When FeB (iron monoboride) (space group Pnma) (uniaxial [001] strain of -1%) is calculated with MACE-MPA-0 (machine-learned potential), the strain energy E_s is 0.922 meV per atom and the applied uniaxial stress (σ > 0 for tension) is -3.808 GPa.

When the thorium osmium silicide ThOs2Si2 (space group I4/mmm) (uniaxial [001] strain of +1.5%) is calculated with PBEsol (remark: without LO-TO splitting), the highest-frequency Γ mode without LO–TO splitting is 392 1/cm.